Computed values

compound; symmetry; method; remark; net moment [μB/atom]
BaTe; Cmcm; HSE06+D3; -; 0.00
Li₂Ta₄O₁₁; R3̄c; r2SCANh; -; 0.00
InTi₄S₈; R3̄m; DFT (r2SCAN); -; 0.00
RbNi12CuZn9Sb2; P4/nmm; DFT (r2SCAN); -; 0.00
Mg₂Ti₃O₈; P4₃32; HSEsol; -; 0.00
Ni₆B₅; Pnma; DFT (r2SCAN); -; 0.00
silver hexafluorotantalate (AgTaF₆); Ia3̄; r2SCAN+rVV10; -; 0.00
Ca2Ir; Fd-3m; r2SCAN+rVV10; -; 0.00
Zr₃Al₂Si; C2/c; DFT (r2SCAN); -; 0.00
K₅Pb₃CuI₁₂; P1; HSEsol; -; 0.00
Tl2WO4; P212121; r2SCAN+rVV10; -; 0.00
KAlTe₂; I4/mcm; r2SCAN+rVV10; -; 0.00
praseodymium monoxide (PrO); Fm3̄m; DFT (r2SCAN); 4f moments left out; 0.00
LiMn2Si2Te6; P-31c; DFT (r2SCAN); -; 0.82
Ba2Y9B12; P321; r2SCAN+rVV10; the magnetic order is undecided; 0.12
CaLaMgSbO₆; Pc; DFT (r2SCAN); -; 0.00